Calculated properties

At the r2SCAN meta-GGA level, the heterophase boundary joining fcc Cu(111) to B20-structured PdAl(001) (listed from the bottom up, matched at 17:4 surface cells, strained by up to 1.7%, each crystal's close-packed rows turned from the last one's by 5°) (remark: an idealized interface) shows an areal Bader charge density of the bottom Cu of -1.8 e/nm² and an areal net Bader charge of the upper PdAl of 1.8 e/nm².

According to r2SCAN meta-GGA, the fcc Cu(111) / L12 Al3Lu(111) junction (listed from the bottom up, matched at 16:3 surface cells, strained by up to 0.4%, each crystal's close-packed rows turned from the last one's by 30°) (remark: an idealized interface) has an areal Bader charge density of the bottom Cu of -6.0 e/nm² and an areal net Bader charge of the upper Al3Lu of 6.0 e/nm².

At the r2SCAN meta-GGA level, the Cu(111)/Ru(0001) interface (fcc/hcp) (listed from the bottom up, matched at 16:13 surface cells, strained by up to 1.9%, each crystal's close-packed rows turned from the last one's by 14°) (remark: an idealized interface) shows an areal Bader charge density of the bottom Cu of 0.1 e/nm² and a top Ru net Bader charge per unit interface area of -0.1 e/nm².

At the r2SCAN meta-GGA level, the fcc Cu(111) / 7 atomic planes of Ta-terminated WC-type TaN(0001) / fcc Cu(111) junction (listed from the bottom up, matched at 4:3:4 surface cells, strained by up to 0.4%, each crystal's close-packed rows turned from the last one's by 30° then 30°, the two leads twinned) (remark: an idealized interface) shows an areal Bader charge density of the bottom Cu of -3.6 e/nm², a TaN net Bader charge per unit interface area of 7.3 e/nm² and a top Cu net Bader charge per unit interface area of -3.6 e/nm².

At the r2SCAN meta-GGA level, the fcc Cu(001) / Al-terminated L12 Al3Sc(001) junction (listed from the bottom up, matched at 13:5 surface cells, strained by up to 0.1%, each crystal's close-packed rows turned from the last one's by 15°) (remark: an idealized interface) shows an areal Bader charge density of the bottom Cu of -7.3 e/nm² and an areal net Bader charge of the upper Al3Sc of 7.3 e/nm².

At the r2SCAN meta-GGA level, about 10 Å of melt-quenched TiN sandwiched between fcc Cu(111) contacts (the lowest in energy of 3 small samples, listed from the bottom up, close-packed rows parallel, the two leads aligned) (remark: a learned potential made the glass) shows an areal Bader charge density of the bottom Cu of -1.1 e/nm², a TiN net Bader charge per unit interface area of 2.5 e/nm² and a top Cu net Bader charge per unit interface area of -1.4 e/nm².

At the r2SCAN meta-GGA level, the heterophase boundary joining fcc Cu(111) to R-3m-structured CaSi2(11-20) (listed from the bottom up, matched at 12:1 surface cells, strained by up to 1.4%, each crystal's close-packed rows turned from the last one's by 1°) (remark: an idealized interface) shows an areal Bader charge density of the bottom Cu of -1.8 e/nm² and an areal net Bader charge of the upper CaSi2 of 1.8 e/nm².

According to r2SCAN meta-GGA, the fcc Cu(111) / 4 atomic planes of CsCl-type RuAl(110) / fcc Cu(111) junction (listed from the bottom up, matched at 18:8:18 surface cells, strained by up to 1.6%, close-packed rows parallel, the two leads aligned) (remark: an idealized interface) has an areal Bader charge density of the bottom Cu of -1.6 e/nm², a RuAl net Bader charge per unit interface area of 3.3 e/nm² and a top Cu net Bader charge per unit interface area of -1.6 e/nm².

According to r2SCAN meta-GGA, fcc Cu(001) capped by fcc Ir(001) (listed from the bottom up, matched at 10:9 surface cells, strained by up to 1%, each crystal's close-packed rows turned from the last one's by 18°) (remark: an idealized interface) has an areal Bader charge density of the bottom Cu of 2.2 e/nm² and a top Ir net Bader charge per unit interface area of -2.2 e/nm².

According to r2SCAN meta-GGA, the fcc Cu(111) / Nb-terminated A15 Nb3Al(001) junction (listed from the bottom up, matched at 15:3 surface cells, strained by up to 1.7%, each crystal's close-packed rows turned from the last one's by 16°) (remark: an idealized interface) has an areal Bader charge density of the bottom Cu of -5.8 e/nm² and an areal net Bader charge of the upper Nb3Al of 5.8 e/nm².

According to r2SCAN meta-GGA, the fcc Cu(111) / 4 atomic planes of fcc Al(111) / fcc Cu(111) junction (listed from the bottom up, matched at 9:7:9 surface cells, strained by up to 1%, each crystal's close-packed rows turned from the last one's by 19° then 19°, the two leads aligned) (remark: an idealized interface) has an areal Bader charge density of the bottom Cu of -6.5 e/nm², a Bader charge transfer per unit area, Al (positive when the Al donates electrons) of 13.0 e/nm² and a top Cu net Bader charge per unit interface area of -6.5 e/nm².

At the r2SCAN meta-GGA level, the fcc Cu(111) / CsCl-type RuSi(110) junction (listed from the bottom up, matched at 20:9 surface cells, strained by up to 1.1%, each crystal's close-packed rows turned from the last one's by 14°) (remark: an idealized interface) shows an areal Bader charge density of the bottom Cu of -0.2 e/nm² and an areal net Bader charge of the upper RuSi of 0.2 e/nm².